Calculated properties

ωB97M-V//ωB97X-D3(BJ) run on gas-phase dissociative ionization e⁻ + MoO2Cl2(SMe2) → MoO2Cl2⁺ + Me2S + 2 e⁻ (remark: not checked against measurements) finished: E_th (thermochemical, 0 K) = 12.22 eV
r²SCAN run on zinc-blende AlP [F-43m], As on Al's site, neutral finished: As self-force constant (same in all directions) = 8.8 eV/Å²
r²SCAN run on β-silicon nitride, vacancy on the silicon sublattice neighboring an interstitial hydrogen atom, charge -3, Cs symmetry, local vibrational mode: the 2nd highest of 2 found about its light atoms, a bend or wag of H across its bond to N finished: vibrational frequency in the harmonic approximation = 1209 cm⁻¹, harmonic wavenumber after ¹⁴N → ¹⁵N isotope substitution at an N site 1.03 Å from the defect H atom = 1195 cm⁻¹
ωB97M-V//ωB97X-D3(BJ) run on gaseous IrF(CO)3, name: tricarbonylfluoroiridium (remark: not checked against measurements) finished: vertical ionisation energy (VIE) = 9.14 eV, ionization energy (adiabatic) = 8.90 eV, vertical electron affinity (VEA) = 1.14 eV, adiabatic EA = 1.35 eV, vertical photodetachment energy of the anion = 1.51 eV
r²SCAN run on 4H-silicon carbide [P63mc], nitrogen atom occupying a carbon lattice site neighboring a vacancy on the silicon sublattice, 4H phase, q = -3, Si and C lattice sites with 4 Si–C distances of 1.88–1.89 Å and 4 C–Si distances of 1.88–1.90 Å, respectively finished: average Bader charge of 2 Si atoms 4.0 Å from the defect center = 2.75 e
HSE06 ΔSCF on r2SCAN geometries run on amorphous phase of In-Ga-Zn-O with 1:3:2 cation stoichiometry, In atom (neighbours O at 2.09, 2.10, 2.11, 2.17 and 2.18 Å; nearest metal Zn at 2.89 Å), quenched, defect-free, sample ID 4 (remark: not checked against measurements; a learned potential made the glass) finished: In 3d binding energy relative to the average for indium in the defect-free film = -0.21 eV
optB88-vdW//rev-vdW-DF2 run on MoF3 [R-3c] (remark: not checked against measurements; has imaginary modes; open d shells are described poorly without a U) finished: ΔH_f(298 K) from Mo(s) and F2(g, 1 bar), harmonic approximation = -2.384 eV per atom
transition-state theory on optB88-vdW//r2SCAN+rVV10 run on methyl-functionalized amorphous SiO2 (model of SiOCH) with 2.8 Si-CH3/nm² and 1.4 OH/nm², reaction O-H* + BCl3 → O-BCl2* + HCl, in-plane cell area 1.45 nm², pressure of the gas 10 Pa (remark: r2SCAN+rVV10 missed its lab check on sticking probabilities; one patch of a glass that a learned potential made; the slab may have a lower form) finished: log10(r_net / s⁻¹) per site at 150 °C, competing reactions neglected = -0.2, log10(r_net / s⁻¹) per site at 250 °C, competing reactions neglected = -0.2, log10(r_net / s⁻¹) per site at 350 °C, competing reactions neglected = -0.1, log10(r_net / s⁻¹) per site at 450 °C, competing reactions neglected = 0.0